Computed values

Task: estimate the r2SCAN+rVV10 result for monoclinic double perovskite Sr₂ScNbO₆.
Answer: shear modulus 89 GPa and Young's modulus 227 GPa

Q: What does r2SCAN+rVV10 give for Li3YBi2 (P-3m1)?
A: The shear modulus is 33 GPa and the Young's modulus is 78 GPa.